{"compound": "gamma-TeO2", "space_group": "P212121", "system": "F on O's site", "method": "the study of a defect in HSE06 (on r2SCAN's structures)", "HSE06 defect acceptor level above the VBM [eV]": 2.86, "distance of the deepest charge transition level from the closer band edge, calculated with HSE06 [eV]": 1.38, "EC − ED of the dopant (HSE06) [eV]": 1.38}
{"compound": "Zr3Sc2Ge4", "space_group": "P21/c, no. 14", "method": "PBEsol", "density [g/cm3]": 6.30, "energy above the convex hull of competing phases [meV per atom]": 21, "Fermi-level density of states [per eV per atom]": 0.64}